Calculated properties

r²SCAN with semicore states predicts that an O atom (bonded to 2 In and 1 Ga at 1.87 to 2.24 Å) in a-InGaZnO4 (cooling rate 270 K/ps) (pristine, quenched model 2) (remark: such values missed their lab check; a learned potential made the glass) has a C_Q (e²qQ/h) of ¹⁷O of 4.29 MHz.